First-principles data

According to MACE-MPA-0 (machine-learned potential), a neutral Nb-site vacancy in monoclinic C₄Hf₂NbTi (P2/m) (32-atom cell, from the pure elements) has a formation energy E_f of 7.09 eV.
At the r2SCAN level, a neutral B interstitial in Mn2Fe2Co (I4/mmm) (25-atom cell, from the pure elements) (remark: doubtful: the cells may be in different spin or electronic states, so their differences needn't come from the stated change) shows a formation energy E_f of 0.08 eV.
According to PBEsol, a neutral In-on-Sc antisite (next to 8 Au, 3 In and 3 Sc) in Sc2Au3In (P-3m1) (36-atom cell, from the pure elements) has a formation energy E_f of 1.62 eV.
According to HSE06, a neutral O-site vacancy (next to 2 Ta and 1 V) in tetragonal O₄TaV (I4₁md) (36-atom cell, from the pure elements) (remark: doubtful: it includes the strain energy of another functional's geometry) has a formation energy E_f of 6.56 eV.
At the HSE06 level, a neutral Se-site vacancy (site 3 of 4) in rhombohedral ordered W₀.₅Mo₀.₅Se₂ (R3m) (24-atom cell, from the pure elements) (remark: doubtful: it includes the strain energy of another functional's geometry) shows a formation energy E_f of 3.14 eV.
According to r2SCAN, a neutral In-site vacancy (site 3 of 8) in trigonal ordered InP₀.₆₂₅As₀.₃₇₅ (P3m1) (48-atom cell, from the pure elements) has a formation energy E_f of 3.91 eV.
According to r2SCAN, neutral antisite Al on the Fe sublattice in cubic Al₂Fe (Fd3̄m) (24-atom cell, Al-rich) has a formation energy E_f of 0.16 eV.
According to HSE06, neutral antisite Zn on the Si sublattice in trigonal CuSc₃Si₂Zn₃ (P31m) (27-atom cell, from the pure elements) (remark: doubtful: it includes the strain energy of another functional's geometry) has a formation energy E_f of 1.21 eV.